clean wz-ZnO(101̄0) surface, Cl atom (in Cl3Si; bonded to Si, and to Zn of the surface; Cl-Si 2.10 Å, Cl-surface Zn 2.56 Å) of the adsorbed product of the step Si2Cl6 → SiCl3* + SiCl3* (SiCl3 = trichlorosilyl), 0.75 nm⁻² coverage
functional: HSE06 ΔSCF on r²SCAN+rVV10 geometries
remark: its lab check passed, but had no case like this; the product may have lower forms
binding energy E_b of the chlorine 2p3/2 level with respect to the vacuum level of the surface without adsorbates (calibrated to one measured line): 205.77 eV

SiH₃SiHSiH₃/IrSi(011) (b < a < c setting, Si-terminated) with 5.1 F/nm² preadsorbed, simulation cell of 1.57 nm² in the surface plane
functional: rev-vdW-DF2
remark: a bond is so stretched that an adsorbate may be little more than its pieces; an adsorbed state may be short-lived
d(Si_ads–Ir_surf), shortest: 2.35 Å
d(H_ads–Ir_surf), shortest: 1.62 Å
shortest Si_ads–Si_surf distance: 2.93 Å
max. Si-H bond length (adsorbate): 1.79 Å
maximum Si–Si bond distance in the adsorbate: 2.37 Å

ZrSi₂ (space group Cmcm, No. 63), F randomly substituted for Si, 5.9 defects per 100 lattice sites, i.e. 9% of the Si sublattice
functional: PBEsol
remark: many defects may have changed form on relaxing
Fermi-level DOS per atom: 0.29 states/(eV atom)

gaseous iPrCpH, name: 1-isopropylcyclopentadiene
functional: G0W0@ωB97X-D3(BJ)//ωB97X-D3(BJ)
binding energy of the occupied level numbered 7 from the HOMO, degenerate sets counted once: 13.7 eV
binding energy of the occupied level numbered 8 from the HOMO, degenerate sets counted once: 14.2 eV
binding energy of the occupied level numbered 9 from the HOMO, degenerate sets counted once: 14.6 eV
binding energy of the occupied level numbered 10 from the HOMO, degenerate sets counted once: 14.9 eV
binding energy of the occupied level numbered 11 from the HOMO, degenerate sets counted once: 15.5 eV
binding energy of the occupied level numbered 12 from the HOMO, degenerate sets counted once: 16.6 eV

one adsorbed indium atom at a step with a triangular microfacet (B type) on the (0001) surface of ruthenium
functional: PBEsol
step-foot site energy referenced to the terrace: -0.648 eV

hydroxylated α-Al₂O₃(0001) (15.3 bridging OH/nm²), C atom (in a molecule with no bond to the surface; bonded to 2 O and C) of intact adsorbed tBuCOOH, 0.73 nm⁻² coverage
functional: r²SCAN ΔSCF on r²SCAN+rVV10 geometries
remark: less sure, as electrons probably drifted into a level that the hole pulls down
binding energy E_b of the carbon 1s level with respect to the vacuum level of the surface without adsorbates (calibrated to one measured line): 293.11 eV

splitting of H₂* into 2 H* on RhAl(110) terminated by both Al and Rh, with I precoverage of 4.9 per nm², simulation cell of 1.01 nm² in the surface plane
functional: optB88-vdW//rev-vdW-DF2
remark: not checked against measurements
energy change of the surface reaction, each species adsorbed on its own: -0.44 eV

HfN (space group Fm3̄m, No. 225), Iᵢ migration, stable configuration: substitutional I on the N sublattice plus the ejected N atom
functional: r2SCAN
remark: not checked against measurements; the lowest interstitial has a host atom off its site, which may take a high barrier to reach; the small cell strains the interstitial, raising its energy; the small cell strains the saddle, raising its energy; a lower path may have been missed; reaching this path from the most stable site may cost more
3D migration energy barrier E_m without zero-point correction: 3.54 eV
activation barrier for 3D migration including zero-point vibrational energy: 3.53 eV

CH₄* ⟶ CH₃* + H* on a 5.4 nm⁻² CH₃-precovered, Si-terminated CoSi₂(111) surface, simulation cell of 1.12 nm² in the surface plane
functional: harmonic transition-state theory on RPBE//rev-vdW-DF2
remark: the surface itself rearranges; the layer rearranges into a lower form than its reference
lg(k_rev/s⁻¹) at 300 °C, site-normalised, unit coverages: -4.1

vacancy-compensated La-doped Pca2₁ ZrO₂, La on 6.25% of cation sites and vacancies on 1.56% of O sites, film constrained in plane to the (111) net of the polar phase, biaxially strained by -2%, own lowest-energy orientation, alloy modeled by one Zr₃₀La₂O₆₃ SQS
functional: HSE06 on r²SCAN+rVV10 geometries
remark: not checked against measurements
ΔE relative to the polar Pca2_1 film: -0.7 meV per formula unit

unsupported 6-cation-layer ZrO₂ (110) slab cleaved from the tetragonal P42/nmc phase, hkl in the 3.6 × 3.6 × 5.2 Å cell setting, 1 NH₃/26 Å² adsorbed on each face
functional: r²SCAN on r²SCAN+rVV10 geometries
remark: not checked against measurements; the bare film is only metastable; it may have no barrier to the lower form; only metastable
adsorption energy per NH₃ relative to the bare film (negative if favorable): -1.004 eV

SiH₃SiH₂ on Ru/Si-terminated CsCl-type RuSi(110) precovered with 8.2 Si atoms per square nanometre, simulation cell of 0.97 nm² in the surface plane
functional: rev-vdW-DF2
remark: this method missed its lab check on clean surfaces; the surface itself rearranges; an adsorbed state may be short-lived
formation energy w.r.t. SiH₄(g) + H₂(g): -0.84 eV

In-Zn-O in the amorphous phase (In:Zn at. ratio 1:2), O atom (bonded to 2 In and 2 Zn; 3.84 Å from the defect) at interstitial H (charge +1; as a hydroxyl; nearest metals In at 2.5 Å, In at 2.5 Å, In at 2.6 Å, In at 2.7 Å and In at 3.5 Å)
functional: LAK on r²SCAN geometries
remark: such values missed their lab check; a learned potential made the glass; includes a lasting rearrangement of the glass
C_Q (e²qQ/h) of ¹⁷O: 2.06 MHz

Ni(cyclo[CCHCHCHCH])(NO)* dissociation on Al-terminated NiAl(100) (forming Ni(NO)* + cyclo[CCHCHCHCH]*)
functional: rev-vdW-DF2
remark: this method puts whole depositions too far uphill; an adsorbate's ring lies on the surface, and has nearly left its metal
energy change of the surface reaction, each species adsorbed on its own: 0.16 eV

a shorted capacitor of polar (Pca21) HfO2 (111) between V(111) electrodes, 6 cation planes thick, bcc V strained to fit the film, abrupt single-domain model, polarization counted from cubic fluorite, planes counted from the interface that the polarization points away from
functional: r²SCAN+rVV10
remark: not checked against measurements; an electrode reconstructed
DOS at the Fermi level in cation layer 1: 0.11 per eV per cation
DOS at the Fermi level in cation layer 2: 0.0051 per eV per cation
DOS at the Fermi level in cation layer 3: 0.00030 per eV per cation
DOS at the Fermi level in cation layer 4: 0.00034 per eV per cation
DOS at the Fermi level in cation layer 5: 0.0072 per eV per cation
DOS at the Fermi level in cation layer 6: 0.13 per eV per cation

amorphous Ga-Zn oxide (Ga:Zn = 5:1), O atom (neighbours Ga at 1.83 Å (which has 5 O), Ga at 1.86 Å (4 O), Ga at 1.92 Å (4 O); 2.37 Å from the defect) at an O vacancy holding one H (charge -1; as H on metal; the missing O was bonded to 2 Ga and 1 Zn; nearest metals Ga at 1.4 Å, Ga at 1.8 Å, Zn at 2.8 Å, Ga at 3.2 Å and Ga at 3.3 Å)
functional: LAK on r²SCAN geometries
remark: such values missed their lab check; a learned potential made the glass; metals trap two of the electrons
C_Q (e²qQ/h) of ¹⁷O: 4.96 MHz
electric-field-gradient (EFG) asymmetry η: 0.30